Calculated properties

[DFT (r2SCAN)] CuV3O8 in P-1, triclinic: energy gain ΔE of the spin-spiral (SS) state vs. the lowest collinear state = 0.0 meV per magnetic atom, fraction of the spin-twist energy cost canceled by competing exchange interactions = 15 %, departure from collinearity between the closest mutually rotated neighbouring moments in the spiral = 0.00 degrees, magnitude of the spin-spiral wave vector q = 0 ° per nm
[r2SCAN+U+rVV10] MnSnVO6 in P21/c, monoclinic: formation enthalpy = -2.07 eV per atom
[DFT (r2SCAN)] Pt2TiGe in I4/mmm: formation enthalpy = -0.71 eV per atom
[DFT (r2SCAN)] CuZr2MoN4 in Cm, no spin: formation enthalpy = -1.08 eV per atom
[DFT (r2SCAN)] Zr3O in R-3, (2-1-13) surface: γ_surf = 1.76 J/m2
[DFT (r2SCAN)] Fe5Ga in Cmmm, orthorhombic: energy gain ΔE of the spin-spiral (SS) state vs. the lowest collinear state = 0.0 meV per magnetic atom, fraction of the spin-twist energy cost canceled by competing exchange interactions = 45 %, departure from collinearity between the closest mutually rotated neighbouring moments in the spiral = 0.00 degrees, magnitude of the spin-spiral wave vector q = 0 ° per nm
[G0W0 from HSE06] Sn3As8 in I213, start: HSE06: min. Eg^dir (G0W0, HSE06 start) = 2.78 eV, excess of the smallest direct quasiparticle bandgap over the fundamental one in one-shot GW from HSE06 = 0.13 eV
[r2SCAN+rVV10] Si2O3S in Cmcm: density = 2.28 g/cm³, cohesive energy = 5.94 eV per atom